Calculated properties

formula; case; functional; remark; result
amorphous oxide of In and Zn in the atomic ratio 1:2; "O atom (bonded to 2 In and 2 Zn; 3.96 Å from the defect) at an O vacancy (charge 0; the missing O was bonded to 2 In and 1 Zn; nearest metals Zn at 1.6 Å, In at 1.7 Å, In at 1.8 Å, In at 3.3 Å and Zn at 3.6 Å)"; HSE06 on r2SCAN geometries; "such values missed their lab check; a learned potential made the glass"; ¹⁷O quadrupole coupling C_Q (eQV_zz/h) 3.52 MHz
wurtzite gallium(III) nitride; Zn_Ga-v_Ga, net magnetization 2 μB (q = -2), 1 μB (q = -3), metastable geometry for q = -3; DFT (r2SCAN); "the pair isn't bound at some charges; such energies were too low in their lab check"; "Eem^vert (e⁻ capture, initial q = -2) 0.14 eV; optical ionization energy (vertical) for electron detrapping from charge -3 1.01 eV; vertical PL energy, valence band hole captured by the defect at q = -3 1.35 eV; Franck-Condon photoionization energy for hole release from charge -2 2.23 eV"
rutile stannic oxide; Cu_i defect, orientation-averaged, 1E20 defects/cm3, defect charge +2 e, 1 unpaired e⁻, free-carrier scattering not included; HSE06 (partly with r2SCAN force constants) + T-matrix and Boltzmann transport; "the same calculation in r2SCAN missed its lab check on dopants that give free carriers; the defect's scattering is probably a little low; leaves out scattering by the defect's spin or reorientation"; "κph at T = 200 K 41.9 W/(m K); κph at T = 400 K 23.3 W/(m K); κph at T = 600 K 16.3 W/(m K)"
the gas-phase protolysis AlF3 + CH3C(O)OH → Al(CH3C(O)O)F2 + HF; -; ωB97X-D3(BJ); -; "Al–O internuclear separation for the new bond in the first-listed product 1.87 Å; Mayer bond order between the newly bonded Al and O atoms in the first product 1.35; Hirshfeld charge of Al in the first product 0.69 e; new H–F bond length in the second product 0.93 Å; second-product Mayer bond order for the newly created H–F bond 0.97"